Computed values

Calculations on cleavage of hydrogen from surface-bound SiHF₂, with SiF₂ and H both staying adsorbed, on Mo₃Si(110) terminated by silicon with harmonic transition-state theory on r2SCAN+rVV10//rev-vdW-DF2 (remark: the same calculation in rev-vdW-DF2 missed its lab check on barriers) yield a log10 of the forward rate constant in s⁻¹ at 200 °C of 8.2, a log10 of the forward rate constant in s⁻¹ at 300 °C of 9.1, a log10 of the forward rate constant in s⁻¹ at 400 °C of 9.7 and a log10 of the backward rate constant in site⁻¹ s⁻¹ at 300 °C and unit coverages of 11.6.

Calculations on the reaction Zn(C2H5)(hfac)* → Zn(hfac)* + C2H5* on Ir(111) (hfac: hexafluoroacetylacetonate) with harmonic transition-state theory on rev-vdW-DF2 (remark: this method missed its lab check on barriers) yield a log10 of the forward rate constant in s⁻¹ at 200 °C of 11.2, a log10 of the forward rate constant in s⁻¹ at 300 °C of 11.4, a log10 of the forward rate constant in s⁻¹ at 400 °C of 11.6, a log10 of the backward rate constant in site⁻¹ s⁻¹ at 300 °C and unit coverages of 8.4 and a log10 of the reactive sticking coefficient at 300 °C of 0.0.

With harmonic transition-state theory on RPBE//rev-vdW-DF2, we obtain for H transfer from adsorbed CH₃CH₂C to the Mo/Si-terminated tetragonal MoSi₂(110) surface to give CH₃CHC* and H* a log10 of the forward rate constant in s⁻¹ at 200 °C of 6.0, a log10 of the forward rate constant in s⁻¹ at 300 °C of 7.1, a log10 of the forward rate constant in s⁻¹ at 400 °C of 7.9 and a log10 of the backward rate constant in site⁻¹ s⁻¹ at 300 °C and unit coverages of 10.4.

With harmonic transition-state theory on rev-vdW-DF2, we obtain for the reaction SiClOCH(CH2N(CH3)2)(CH3)* → SiOCH(CH2N(CH3)2)(CH3)* + Cl* on Ni/Si-terminated NiSi(111) (remark: this method missed its lab check on barriers) a log10 of the forward rate constant in s⁻¹ at 200 °C of 7.9, a log10 of the forward rate constant in s⁻¹ at 300 °C of 8.7, a log10 of the forward rate constant in s⁻¹ at 400 °C of 9.3 and a log10 of the backward rate constant in site⁻¹ s⁻¹ at 300 °C and unit coverages of 2.4.

With harmonic transition-state theory on rev-vdW-DF2, we obtain for the CH₃C(O)NCH₂ + O → CH₃C(O)NCH + OH reaction with all species adsorbed on Cu(111) (remark: this method missed its lab check on barriers) a lg(k_f/s⁻¹) at 200 °C, site-normalised, unit coverages of 4.2, a lg(k_f/s⁻¹) at 300 °C, site-normalised, unit coverages of 5.8, a lg(k_f/s⁻¹) at 400 °C, site-normalised, unit coverages of 7.0 and a log10 of the backward rate constant in site⁻¹ s⁻¹ at 300 °C and unit coverages of 6.7.

With harmonic transition-state theory on r2SCAN+rVV10//rev-vdW-DF2, we obtain for cleavage of hydrogen from surface-bound RuHF₄, with RuF₄ and H both staying adsorbed, on RuAl(100) terminated by aluminum (remark: the same calculation in rev-vdW-DF2 missed its lab check on barriers) a log10 of the forward rate constant in s⁻¹ at 200 °C of 8.2, a log10 of the forward rate constant in s⁻¹ at 300 °C of 9.0, a log10 of the forward rate constant in s⁻¹ at 400 °C of 9.6 and a log10 of the backward rate constant in site⁻¹ s⁻¹ at 300 °C and unit coverages of 7.3.

With harmonic transition-state theory on r2SCAN+rVV10//rev-vdW-DF2, we obtain for the splitting of a C6 chain into CCCC and C2 (all adsorbed) on the silicon-terminated (101̄2) face of NbSi₂ (chain-C6: a chain of bare carbon atoms) (remark: the same calculation in rev-vdW-DF2 missed its lab check on barriers) a log10 of the forward rate constant in s⁻¹ at 200 °C of 3.8, a log10 of the forward rate constant in s⁻¹ at 300 °C of 5.5, a log10 of the forward rate constant in s⁻¹ at 400 °C of 6.8 and a log10 of the backward rate constant in site⁻¹ s⁻¹ at 300 °C and unit coverages of 2.7.

With harmonic transition-state theory on rev-vdW-DF2, we obtain for the SiH* ⟶ H* + Si* dissociation on the Si-terminated (101̄2) facet of TaSi₂ (remark: this method missed its lab check on barriers) a log10 of the forward rate constant in s⁻¹ at 200 °C of 7.2, a log10 of the forward rate constant in s⁻¹ at 300 °C of 8.2, a log10 of the forward rate constant in s⁻¹ at 400 °C of 8.9 and a log10 of the backward rate constant in site⁻¹ s⁻¹ at 300 °C and unit coverages of 8.4.